Formula & System & Method & Remark & Net Mo growth per cycle (300 °C) [atoms/nm²] & Net Si growth per cycle (300 °C) [atoms/nm²] & Net Mo growth per cycle (400 °C) [atoms/nm²] & Net Si growth per cycle (400 °C) [atoms/nm²] \\
\hline
thermal atomic layer deposition of MoSi$_{2}$ on the Si-terminated (10$\bar{1}$1) surface of hexagonal MoSi$_{2}$ using MoI$_{4}$ followed by Si$_{2}$H$_{6}$ & doses: 10 Pa for 2 s then 100 Pa for 10 s, with 5 s purges & a mean-field microkinetic model on rev-vdW-DF2 (worse than guessing on published processes) & this model missed its lab check; growth from the precursor alone may be false; whether it grows is reversed if a metal atom can join or leave the film with one halogen; saturation is unsure, as dense layers rebuild the surface; unlimited, CVD-like growth from an endless supply of gas, with solid MoI2 favoured & 660 & 1300 & 17000 & 25000 \\